When a slab model of the orthorhombic Pbcn Hf0.5Zr0.5O2 (100) surface (free-standing, 6 cation layers) (planes indexed in a 4.9 × 5.7 × 5.2 Å lattice, alternating hafnium and zirconium planes, 2 F replacing oxygen at each of 1 site(s) per 30 Å² per face) is calculated with HSE06 on r²SCAN+rVV10 geometries (remark: this method missed its lab check; the k-mesh can miss a band edge), the E_vac − E_VBM(bulk) averaged over both surfaces is 9.48 eV.